First-principles data

* rhombohedral O3 Sr1 Ti1 (R$\bar{3}$c, #167), $\mathrm{Li_{Sr}}$ center: r2SCAN with HSE06 band edges (remark: By its imaginary polar vibration the perfect crystal would distort at 0 K, and these numbers are for the undistorted form) (+/−) charge transition level above the VBM 0.53 eV, (+/−) charge transition level below the CBM 2.87 eV
* orthorhombic Co1 P1 W1 (Pnma, #62), Ir as a dilute alloying solute: r²SCAN (remark: it replaces Co; with a chemical potential of -0.25 eV for the replaced atom) dissolution energy from the elemental solute 0.25 eV